Formula  Space group  Theory  Remark  Formation energy per atom [eV per atom]
Sn3TiS8  R-3m  PW91  -  -0.63
Co3Ru3MoNb  Pm  SevenNet-l3i5 (machine-learned potential)  -  -0.09
Ga2NiPt  P4/mmm  DFT-PBE  -  -0.39
LaCs3Br6  Fm-3m  SevenNet-l3i5 (machine-learned potential)  -  -1.96
Ge3Hf3N8  P-6  SevenNet-0 (machine-learned potential)  -  -0.77
HfSSe  P3m1  PBE+D3(BJ)  -  -1.50
PbSnCdCl6  P312  DFT-PBE  doubtful: it includes the strain energy of another functional's geometry  -1.08
TiRu2SrO6  P4/mmm  DFT-r2SCAN  -  -1.62
Cs4ZnPAs  R3m  DFT-PBEsol  -  -0.41
Ag3Na3Au2Se4  Cm  DFT-PBE  -  -0.40
ScTe2Sb3Se  R3m  vdW-DF-C09  doubtful: it includes the strain energy of another functional's geometry  -0.26
ZrHf3Se8  Amm2  DFT-PBEsol  -  -1.05